TiMoN2 (space group P-3m1) | PBE (remark: doubtful) | mean Fermi velocity: 3.369 10⁵ m/s
AgNiAl₃ (space group #156) | r²SCAN | density of states within about 0.2 eV of the Fermi level: 0.186 states/eV per atom
α-quartz silica (space group #152), (0001)-plane biaxial strain: +0.75% | PBE | calculated band gap: 5.58 eV; vs observed: unstrained SiO2 (α-quartz, P3121): band gap 8.9 eV
SnPtSe4 (space group P-3m1) | r2SCAN+rVV10 | formation energy: -0.44 eV per atom
YSc₅N₆ (space group #47) | r²SCAN | longest distance from Y to its first shell of neighbours: 2.368 Å
TiTa6 (space group R-3), +0.75% biaxial strain in the (0001) plane | PBEsol (remark: doubtful) | energy relative to the unstrained cell: 1.268 meV/atom
Cd2SbI (space group P-6m2), at 0.5 GPa | PBE | density of states at the Fermi level: 0.382 states/eV per atom | mean Fermi velocity: 5.642 10⁵ m/s
Hf₂SSe₃ (space group #156), (0001)-plane biaxial strain: +1% | r2SCAN+rVV10 | lowest optical phonon at the zone centre (negative if imaginary): 21.01 cm⁻¹
Cd₃ZnSe₂Te₂ (space group #156), [0001] axis strained uniaxially by -3% | PBE | mean transverse strain: 0.981 %
HfTi4N5 (space group R-3m), +2% biaxial strain in the (0001) plane | PET-OMAD-S (machine-learned potential) | energy relative to the unstrained cell: 9.705 meV/atom | mean in-plane stress, positive in tension: 7.793 GPa
Y₂TaAsO₈ (space group #8), (100)-plane biaxial strain: -3% | PBE | energy relative to the unstrained cell: 20.19 meV/atom | mean in-plane stress, positive in tension: -8.760 GPa
SrPtAs (space group #194), [11̄00] axis strained uniaxially by -2.4% | PBE | density of states within about 0.2 eV of the Fermi level: 0.617 states/eV per atom | energy relative to the unstrained cell: 4.546 meV/atom | uniaxial stress, positive in tension: -2.460 GPa